First-principles data

Compound, System, Functional, Remark, Step in electrostatic potential with 3×10¹³ free holes per cm² [mV], Step in electrostatic potential with 1×10¹³ free holes per cm² [mV], Step in electrostatic potential with 0.3×10¹³ free holes per cm² [mV], Electrostatic potential difference across the undoped stack [mV], ΔV at ne = 0.3×10¹³ cm⁻² [mV], ΔV at ne = 1×10¹³ cm⁻² [mV]
a 4-layer stack of MoSe2 in AbA BcB CaC AbA stacking, "sites lettered from the bottom, anions in capitals, doped by two symmetric gates, carriers at 300 K, atoms held fixed, steps are vacuum above minus below, each extrapolated to the plane midway between the outermost atoms", r2SCAN+rVV10, this method missed its lab check, -45.2, -95.5, -129.9, -148.2, -124.2, -79.0